According to PBEsol on HSE06 geometries, Mn on Si's site in beta-Si3N4 (P63/m) (charge -1, spin 2, about Cs symmetry, nucleus: Mn with 4 N at 1.85 to 1.93 Å, part of the defect and with the most spin) has a net unpaired spin inside the atomic Voronoi polyhedron of 3.394 electrons.